* gaseous MnCl(CO)2⁻, quartet, anion of: dicarbonylchloromanganese: B2GP-PLYP-D3(BJ)//ωB97X-D3(BJ) (remark: the doublet is spin-contaminated, so the true gap may differ much; a ground state's spin is unsure) electronic energy of the doublet relative to the quartet -0.03 eV
* gaseous OsBr3, name: osmium tribromide: PBE0-D3(BJ)//ωB97X-D3(BJ) (remark: the doublet is spin-contaminated, so the true gap may differ much) electronic energy of the doublet relative to the quartet 0.54 eV
* gaseous CoOBr2, name: dibromooxocobalt: B2GP-PLYP-D3(BJ)//ωB97X-D3(BJ) (remark: the doublet is spin-contaminated, so the true gap may differ much) electronic energy of the doublet relative to the quartet 0.56 eV
* gaseous TaH⁺, quartet, cation of: tantalum monohydride: r2SCAN-D4//ωB97X-D3(BJ) (remark: the doublet is spin-contaminated, so the true gap may differ much) electronic energy of the doublet relative to the quartet 0.37 eV
* gaseous RhF(NH2), name: amidofluororhodium: B2GP-PLYP-D3(BJ)//ωB97X-D3(BJ) (remark: a ground state's spin is unsure) electronic energy of the doublet relative to the quartet 0.07 eV
* gaseous Co(OH)⁻, quartet, anion of: hydroxocobalt: r2SCAN-D4//ωB97X-D3(BJ) (remark: the doublet is spin-contaminated, so the true gap may differ much) electronic energy of the doublet relative to the quartet 0.48 eV
* gaseous IrF⁻, quartet, anion of: iridium monofluoride: B2GP-PLYP-D3(BJ)//ωB97X-D3(BJ) electronic energy of the doublet relative to the quartet 0.33 eV
* gaseous RhBr3⁻, quartet, anion of: rhodium tribromide: ωB97M-V//ωB97X-D3(BJ) (remark: a ground state's spin is unsure) electronic energy of the doublet relative to the quartet 0.08 eV
* gaseous W(CO)2⁺, quartet, cation of: dicarbonyltungsten: B2GP-PLYP-D3(BJ)//ωB97X-D3(BJ) (remark: the doublet is spin-contaminated, so the true gap may differ much; a ground state's spin is unsure) electronic energy of the doublet relative to the quartet 0.52 eV
* gaseous RhBr3⁺, quartet, cation of: rhodium tribromide: ωB97M-V//ωB97X-D3(BJ) (remark: a ground state's spin is unsure; the ion may have a lower form) electronic energy of the doublet relative to the quartet -0.06 eV
* gaseous RuS2⁻, quartet, anion of: ruthenium disulfide: ωB97M-V//ωB97X-D3(BJ) (remark: a ground state's spin is unsure) electronic energy of the doublet relative to the quartet 0.04 eV
* gaseous TiClBr⁻, quartet, anion of: bromochlorotitanium: PBE0-D3(BJ)//ωB97X-D3(BJ) (remark: a ground state's spin is unsure; the ion may have a lower form) electronic energy of the doublet relative to the quartet 0.20 eV